formula  space group  system  theory  mean density of states in a window of roughly ±0.4 eV centred on E_F [states/eV per atom]
Al₄PdPt₃Ca₂  P4̄m2  neutral Ca antisite on the Al site (site 3 of 3), 30 atoms/cell  HSE06 hybrid DFT  0.361